Q: What does r2SCAN meta-GGA give for PdCu5P in P4/mmm?
A: The heat of formation is -0.1 eV per atom.

Task: estimate the rev-vdW-DF2 result for AgH4WNS4 in I-4.
Answer: atomic volume 17 A^3/atom

Q: What does HSE06 hybrid DFT give for ZnGaSnSb3 in Imm2?
A: The heat of formation is -0.1 eV per atom.

Q: What does SevenNet-l3i5 (machine-learned potential) give for Ag2CuSnSe4 in I-4?
A: The arithmetic mean of the Voigt and Reuss shear moduli is 11.61 GPa, the aggregate Young's modulus Y (VRH) is 32.33 GPa, the C11 is 59.72 GPa, the C12 is 47.42 GPa, the C13 is 44.68 GPa and the C33 is 56.41 GPa.

Task: estimate the r2SCAN meta-GGA result for Pb2ZnGe2O7 in P-42_1m (at 9 GPa).
Answer: atomic volume 14 A^3/atom

Task: estimate the DFT (PBEsol) result for ZrPd2Sb in P63/mmc.
Answer: density of electronic states g(E) within roughly 0.2 eV on either side of the Fermi level 0.628 states/eV per atom, arithmetic mean of the Voigt and Reuss shear moduli 43.95 GPa, aggregate Young's modulus Y (VRH) 120.5 GPa, C11 229.9 GPa, C12 160.0 GPa and C13 107.4 GPa

Q: What does DFT-LDA give for half-Heusler MgCuSb in F-43m (+3% biaxial strain in the (001) plane, other dimensions held) (remark: without LO-TO splitting)?
A: The highest optical phonon frequency at Γ is 206 1/cm.

Task: estimate the DFT (PBEsol) result for V6GaN in R-3.
Answer: density of electronic states g(E) within roughly 0.2 eV on either side of the Fermi level 0.972 states/eV per atom

Q: What does DFT-LDA give for SrCu2O3 in Pmmn?
A: The density of electronic states g(E) within roughly 0.4 eV on either side of the Fermi level is 0.299 states/eV per atom.

Q: What does SCAN+rVV10 give for Ba2ZnHgO4 in P2/m?
A: The theoretical minimum vertical band gap is 3.085 eV.

Task: estimate the HSE06 hybrid DFT result for CSi5 in C222.
Answer: theoretical minimum vertical band gap 0.411 eV

Task: estimate the rev-vdW-DF2 result for SnPtS2Se2 in Pm (on the lattice of TiPtS2Se2).
Answer: theoretical minimum vertical band gap 0.700 eV